In-for-Si substitution in layer 2 of a-Ti0.62Si0.38/Si interface sample 2 (site 3, NN: 1 Ti + 4 Si) by HSE06 with spin–orbit coupling => segregation energy with respect to a bulk site -1.01 eV, shift in the Schottky barrier for electrons 0.219 eV
B-on-Si substitution with 6 Ti and 2 Si neighbours in the film of the a-Ti0.50Si0.50-on-Si contact (site 9, sample 8) by r2SCAN (VASP, relaxed) => segregation energy with respect to a bulk site -1.03 eV, shift in the Schottky barrier for electrons 0.0946 eV, ΔV on dopant incorporation -2.61 Å3
silicon contacted by amorphous Mo0.33Si0.67 (sample 3) with Al in place of Si at site 1 of plane 4 (4 neighboring Si atoms) by PET-MAD (a learned potential, unrelaxed) => segregation energy with respect to a bulk site 0.271 eV
Sn-for-Si substitution in layer 2 of a-Ti0.50Si0.50/Si interface sample 15 (site 4, NN: 1 Ti + 4 Si) by PET-MAD (a learned potential, unrelaxed) => segregation energy with respect to a bulk site -0.227 eV
P for Si in plane 1 (site 2, with 2 Ti, 2 Ge and 1 Si as neighbours) at a contact of amorphous Ti0.50(Si,Ge)0.50 on Si0.5Ge0.5, sample 16 by r2SCAN (VASP, relaxed) => segregation energy with respect to a bulk site -1.04 eV, shift in the Schottky barrier for electrons -0.176 eV, ΔV on dopant incorporation -0.940 Å3
Sb-for-Si substitution in layer 2 of a-Ti0.50Si0.50/Si interface sample 14 (site 4, NN: 3 Ti + 3 Si) by PET-MAD (a learned potential, unrelaxed) => segregation energy with respect to a bulk site -0.185 eV
S for Ge in the film (site 8, with 9 Ti as neighbours) at a contact of amorphous Ti0.62(Si,Ge)0.38 on Si0.5Ge0.5, sample 3 by r2SCAN (VASP, relaxed) => segregation energy with respect to a bulk site -2.96 eV, shift in the Schottky barrier for electrons -0.0207 eV, ΔV on dopant incorporation -2.95 Å3
S for Si in the film (site 8, with 5 Ti and 3 Si as neighbours) at a contact of amorphous Ti0.50Si0.50 on Si, wide sample 9 by PET-MAD (a learned potential, unrelaxed) => segregation energy with respect to a bulk site -0.734 eV
silicon contacted by amorphous Ti0.33Si0.67 (sample 3) with P in place of Si at site 1 of plane 4 (4 neighboring Si atoms) by HSE06 with spin–orbit coupling => segregation energy with respect to a bulk site -0.625 eV, shift in the Schottky barrier for electrons -1.05 eV
silicon contacted by amorphous Ti0.33Si0.67 (sample 1) with Ga in place of Si at site 4 of plane 4 (4 neighboring Si atoms) by r2SCAN (VASP, relaxed, k points: 4) => segregation energy with respect to a bulk site -0.346 eV, shift in the Schottky barrier for electrons 0.540 eV, ΔV on dopant incorporation 0.688 Å3
Sb_Ge at the a-Ti0.50(Si,Ge)0.50/Si0.5Ge0.5 contact (plane 4, site 4, 1 Ge + 3 Si neighbours, sample 9) by r2SCAN (VASP, relaxed, spin orbit: False) => segregation energy with respect to a bulk site -0.347 eV, shift in the Schottky barrier for electrons -0.564 eV, ΔV on dopant incorporation 13.3 Å3
a-Ti0.50(Si,Ge)0.50/Si0.5Ge0.5 contact sample 10 with As incorporated on Ge site 4 (layer 2, neighbouring atoms: 2 Ti, 2 Ge, 1 Si) by r2SCAN (VASP, relaxed) => segregation energy with respect to a bulk site -0.784 eV, shift in the Schottky barrier for electrons -0.134 eV, ΔV on dopant incorporation -0.492 Å3
Se substituting for Si in the film (site 3, 7 Ti and 2 Si neighbors) of the amorphous Ti0.50Si0.50/Si contact (wide sample 3) by PET-MAD (a learned potential, unrelaxed) => segregation energy with respect to a bulk site -1.02 eV
As_i in the a-Ti0.33Si0.67 layer of a contact to Si (site 2, coordination 2 Ti + 6 Si, sample 3) by PET-MAD (a learned potential, unrelaxed) => segregation energy with respect to a bulk site 1.18 eV
C for Si in plane 1 (site 3, with 4 Ti and 2 Si as neighbours) at a contact of amorphous Ti0.50Si0.50 on Si, sample 7 by r2SCAN (VASP, relaxed) => segregation energy with respect to a bulk site -0.604 eV, shift in the Schottky barrier for electrons -0.0138 eV, ΔV on dopant incorporation -18.7 Å3
P for Si in plane 4 (site 1, with 4 Si as neighbours) at a contact of amorphous Hf0.50Si0.50 on Si, sample 3 by HSE06 with spin–orbit coupling => segregation energy with respect to a bulk site -0.404 eV, shift in the Schottky barrier for electrons -0.396 eV
amorphous Ti0.33(Si,Ge)0.67 contact to Si0.5Ge0.5 with Si replaced by Sn at film site 7 (sample 4, neighbouring atoms 4 Ti, 2 Ge and 2 Si) by r2SCAN (VASP, relaxed) => segregation energy with respect to a bulk site 0.076 eV, shift in the Schottky barrier for electrons -0.0309 eV, ΔV on dopant incorporation 6.75 Å3
Sb for Si in plane 1 (site 3, with 2 Y and 3 Si as neighbours) at a contact of amorphous Y0.33Si0.67 on Si, sample 2 by PET-MAD (a learned potential, unrelaxed) => segregation energy with respect to a bulk site -1.06 eV
Si-site Ga at the junction of amorphous Ti0.50(Si,Ge)0.50 with Si0.5Ge0.5 (wide sample no. 6, plane 2, site no. 3, local environment: 2 Ge, 2 Si) by PET-MAD (a learned potential, unrelaxed) => segregation energy with respect to a bulk site -0.0157 eV
B for Si in the film (site 10, with 5 Ti, 2 Ge and 2 Si as neighbours) at a contact of amorphous Ti0.33(Si,Ge)0.67 on Si0.5Ge0.5, sample 3 by PET-MAD (a learned potential, unrelaxed) => segregation energy with respect to a bulk site -0.379 eV
C for Ge in plane 2 (site 5, with 3 Ge and 1 Si as neighbours) at a contact of amorphous Ti0.50(Si,Ge)0.50 on Si0.5Ge0.5, wide sample 9 by r2SCAN (VASP, relaxed) => segregation energy with respect to a bulk site 0.374 eV, shift in the Schottky barrier for electrons 0.0262 eV, ΔV on dopant incorporation -14.4 Å3
Sb for Ge in plane 1 (site 3, with 2 Ti and 3 Ge as neighbours) at a contact of amorphous Ti0.50Ge0.50 on Ge, sample 1 by PET-MAD (a learned potential, unrelaxed) => segregation energy with respect to a bulk site -0.742 eV
sample 14 of the a-Ti0.50(Si,Ge)0.50/Si0.5Ge0.5 contact stack with Se-for-Si substitution at film site 4 (next to 4 Ti and 2 Ge) by PET-MAD (a learned potential, unrelaxed) => segregation energy with respect to a bulk site -1.76 eV
In for Ge in plane 2 (site 3, with 2 Ge and 2 Si as neighbours) at a contact of amorphous Ti0.50(Si,Ge)0.50 on Si0.5Ge0.5, sample 1 by r2SCAN (our DFT code, unrelaxed) => segregation energy with respect to a bulk site -0.849 eV, shift in the Schottky barrier for electrons 0.421 eV
Ga for Si in plane 4 (site 1, with 4 Si as neighbours) at a contact of amorphous Zr0.50Si0.50 on Si, sample 1 by HSE06 with spin–orbit coupling => segregation energy with respect to a bulk site -0.302 eV, shift in the Schottky barrier for electrons 0.776 eV
Al_Ge at the a-Ti0.50(Si,Ge)0.50/Si0.5Ge0.5 contact (plane 1, site 3, 1 Ge + 3 Si neighbours, sample 11) by r2SCAN (VASP, relaxed) => segregation energy with respect to a bulk site -0.493 eV, shift in the Schottky barrier for electrons 0.589 eV, ΔV on dopant incorporation 0.772 Å3
Al-on-Si substitution with 6 Ti and 2 Si neighbours in the film of the a-Ti0.50Si0.50-on-Si contact (site 5, sample 6) by PET-MAD (a learned potential, unrelaxed) => segregation energy with respect to a bulk site 0.149 eV
silicon contacted by amorphous Ni0.50Si0.50 (sample 4) with Se in place of Si at site 2 of plane 2 (4 neighboring Si atoms) by r2SCAN (VASP, relaxed) => segregation energy with respect to a bulk site -1.44 eV, shift in the Schottky barrier for electrons -0.551 eV, ΔV on dopant incorporation 6.43 Å3